Simulation summary

According to PBEsol+D3(BJ), the (11-20) surface of SbAs (R3m) (18.3 Å film) has a mean density of states in a window of roughly ±0.2 eV centred on EF of 0.220 states/eV per atom.
According to DFT (PBE), a neutral In-on-Al antisite in Cu2InAlO4 (Pnnm) (32-atom cell) has an average nearest-neighbor outward relaxation at the defect site of 0.182 Å and a largest displacement of a host atom of 0.214 Å.
According to MEAM (force field), the (111) surface of palladium (film 9.0 angstroms in thickness) has a surface energy per unit area of 1.43 J/m2. Measurements on Pd (fcc, Fm-3m) find a mean surface energy of 2.1 J/m².
At the DFT (PBEsol) level, a nitrogen substitutional on sulfur (N_{S}) (next to 4 Y) in orthorhombic KY2CuS4 (Cmcm) (1/16 substitution) shows a substitutional energy of 3.60 eV.
According to r²SCAN+D3(BJ), a vanadium substitutional on titanium in rhombohedral TiTaCN (R3m) (1/13 substitution) has a substitutional energy of 1.48 eV.
According to DFT (PBE), the (11-20) surface of hexagonal palladium(II) selenide (P6_3/mmc) (film 5.7 angstroms in thickness) has a vacuum work function of 4.91 eV.
At the DFT (PBE) level, a tin substitutional on aluminum (Sn_{Al}) in MoSi2-type FeAl2 (I4/mmm) (1/18 substitution) shows a total spin moment ms of the cell of 1 Bohr magnetons and a largest atomic spin magnetic moment of 0.200 Bohr magnetons.
According to DFT (PBEsol), the (010) surface of monoclinic BaSnS2 (P2_1/c) (film 12.1 angstroms in thickness) has a valence band maximum below the vacuum level of 3.77 eV.
At the DFT (PBEsol) level, orthorhombic Ti8C2SeS (C222) shows a mean density of states in a window of roughly ±0.4 eV centred on EF of 0.775 states/eV per atom and an E_mix (ref. Ti4CS and Ti4CSe, both I-4m2) of -2.026 meV per atom.
At the DFT (PBE) level, trigonal Rb2PtC2 (P-3m1) (remark: doubtful) shows a one-third of the trace of the high-frequency dielectric tensor of 6.943 and an isotropically averaged refractive index n(λ → ∞) of 2.635.
According to DFT (PBE), Pt5PdSi3 (C2) has a shortest interatomic distance d_min of 2.480 Å.
According to DFT (PBEsol), tetragonal Mn2PtNi5 (P4/mmm) has a mean density of states in a window of roughly ±0.4 eV centred on EF of 1.105 states/eV per atom, a near-EF spin polarization of 16.69 % and a largest atomic spin magnetic moment of 3.236 Bohr magnetons.
At the SevenNet-l3i5 (machine-learned potential) level, As substituting for Ge (next to 1 Ge and 3 Si) in Ge2Si3 (C2/m) (1 in 12) shows a substitutional energy of 0.35 eV.
At the DFT (PBEsol) level, In2Al3P2As3 (R3m) shows an elastic modulus C13 of 38.83 GPa, an elastic modulus C33 of 134.5 GPa and an elastic modulus C44 of 30.90 GPa.
According to DFT (PBE), the (110) surface of tetragonal TiRuNiAl (P4mm) (film 6.4 angstroms in thickness) has a mean density of states in a window of roughly ±0.2 eV centred on EF of 0.478 states/eV per atom.
At the DFT (PBEsol) level, tetragonal Ba4Zr2SnPbO12 (I4/mmm) (remark: doubtful) shows a harmonic mean of the directional hole effective masses of 1.384 m₀.
At the SCAN level, 2H-WTe2 (P63/mmc) shows a harmonic mean of the directional hole effective masses of 0.439 m₀.
According to PBE+D3(BJ), a freestanding sheet of monoclinic Ga2Te2ClI (P2/m) (thickness 1 layer) (remark: doubtful) has a valence band maximum below the vacuum level of 6.07 eV.
According to DFT (PBE), the (001) surface of cubic indium monotelluride (Fm-3m) (film 9.4 angstroms in thickness) has an avg. NN distance rNN of 3.116 Å, a film thickness (nucleus to nucleus) of 6.652 Å and a shortest interatomic distance d_min of 3.089 Å.
At the rev-vdW-DF2 level, a freestanding sheet of molybdenum(VI) oxide-II (P2_1/m) (2L) shows a valence band maximum below the vacuum level of 8.68 eV. As measured, MoO3 (Pnma) has an ionisation energy of 9.5 eV.
According to MACE-MPA-0 (machine-learned potential), trigonal Be2GaTi3 (P-3m1) has a S-wave velocity of the polycrystalline material of 3.083 km/s and a Debye temperature from elastic wave velocities of 432.1 K.
According to DFT (r2SCAN), orthorhombic TlInBi2 (Pmma) has a unit cell dimension a of 4.836 Å, a lattice parameter b of 5.200 Å and a unit-cell parameter c of 10.01 Å.
At the DFT (PBEsol) level, a neutral vacancy on the tantalum sublattice (V_{Ta}) in pyrochlore cadmium pyrotantalate (44-site supercell) (remark: doubtful) shows a total spin moment ms of the cell of 3.04 Bohr magnetons.
At the PBE+D3(BJ) level, Zn2PBr (R3m) (remark: without LO-TO splitting) shows a highest-frequency Γ mode without LO–TO splitting of 353 cm⁻¹.